First-principles data

At the r2SCAN on r2SCAN+rVV10 geometries level, a surface Ge atom (bonded to O and 2 Ge, and to F of the adsorbate; 1.5 Å below the adsorbate-free surface's top heavy atom) beside reacted NF3 (split into F2N (on Ge) and F (on Ge)) on Ge(100)-2×1 surface saturated with H–Ge–Ge–OH dimers, all oriented the same way within a row (coverage 0.78 per nm²) (remark: other products may be lower) shows a Bader charge of Ge (ground state) of 1.25 e and a Bader charge of Ge (with the core hole, counting its charge) of 1.20 e.
According to r2SCAN on r2SCAN+rVV10 geometries, a Ge atom (in GeH; bonded to H, and to 3 Pt of the surface) of reacted GeH4 (split into GeH (on Pt) and 3 × H (on Pt)) on bare (111)-oriented platinum surface (coverage 0.94 per nm²) (remark: other products may be lower) has a Bader charge of Ge (ground state) of 0.96 e, a Bader charge of Ge (with the core hole, counting its charge) of 0.66 e and an adsorbate's gain of Bader electrons with the core hole (which overstates the charge transfer) of 1.23.
At the r2SCAN on r2SCAN+rVV10 geometries level, a Ge atom (in Cl3Ge; bonded to 3 Cl, and to 3 O of the surface) of reacted GeCl4 (split into Cl3Ge (on Hf and O) and Cl (on Hf)) on hydroxylated (-111) surface of monoclinic HfO2 with 2.3 terminal and 2.3 bridging OH groups per nm² (coverage 0.76 per nm²) (remark: other products may be lower) shows a Bader charge of Ge (ground state) of 2.16 e, a Bader charge of Ge (with the core hole, counting its charge) of 2.23 e and an adsorbate's gain of Bader electrons with the core hole (which overstates the charge transfer) of 0.43.
At the r²SCAN level, substitutional Ge on the Ni site (Ge_Ni) in Ni2Al3 in #164 shows a Bader charge of Ge of -1.82 e, a magnetic moment of Ge of 0 μB, a relaxation volume of 8.4 Å³, a shortest Ge-Al distance of 2.54 Å and a shortest Ge-Ni distance of 2.63 Å.
According to r²SCAN, Ge on Zr's site next to Ge on Zr's site in monoclinic ZrO2 in P21/c (charge 0, atom: Ge with 5 O at 1.83 to 1.95 Å, part of the defect) has a Bader charge of Ge (ground state) of 2.45 e.
At the r²SCAN level, Ge on Y's site next to Ge on Y's site in cubic Y2O3 in Ia-3 (charge 0, on the Y site with 6 O at 2.25 to 2.33 Å and the Y site with 6 O at 2.28 Å, atom: Ge with 4 O at 1.77 to 1.82 Å, part of the defect) shows a Bader charge of Ge (ground state) of 2.39 e.
At the r2SCAN on r2SCAN+rVV10 geometries level, a surface Ge atom (bonded to 3 Si, and to Zn of the adsorbate; 0.4 Å below the adsorbate-free surface's top heavy atom) beside reacted ZnEt2 (split into C2H5Zn (on Ge) and C2H5 (on Si)) on bare Si0.5Ge0.5(100), with buckled dimers (p(2×2)) (coverage 0.82 per nm²) (remark: one random arrangement of the alloy; other products may be lower) shows a Bader charge of Ge (ground state) of -0.36 e and a Bader charge of Ge (with the core hole, counting its charge) of -0.93 e.
At the r²SCAN level, Ge migration by the interstitial mechanism in VN in P-6m2 shows a Bader charge of Ge (at the transition state) of 1.01 e, a magnetic moment of Ge (at the transition state) of 0 μB, a relaxation volume (at the transition state) of 21.3 Å³, a shortest Ge-N distance (at the transition state) of 1.73 Å and a shortest Ge-V distance (at the transition state) of 2.10 Å.
According to r²SCAN, an extra Ge atom in OSG (SiCOH) in which one quarter of the bridges are CH2 (charge 0, mean over cells) (remark: the glass is a bond-switching model) has a Bader charge of Ge (at the transition state of migration) of 0.48 e, a net spin moment (at the transition state of migration) of 0.0 μB, a distance from Ge to its nearest atom (at the transition state of migration) of 1.67 Å and a strain energy of the glass (at the transition state of migration) of 2.52 eV.
At the r2SCAN on r2SCAN+rVV10 geometries level, a Ge atom (bonded to 4 N) of intact adsorbed Ge(NMe2)4 on bare (111)-oriented copper surface (coverage 1.14 per nm²) (remark: the hole is probably overscreened in this small cell) shows a Bader charge of Ge (with the core hole, counting its charge) of 2.16 e and an adsorbate's gain of Bader electrons with the core hole (which overstates the charge transfer) of 0.55.
At the r²SCAN level, interstitial Ge in amorphous BN with sp²-hybridized bonding (charge +1, mean over cells' lowest sites) (remark: the glass is a bond-switching model; the guest binds to a flaw of the glass in some cells) shows a Bader charge of Ge of 0.95 e and a net spin moment of 1 μB.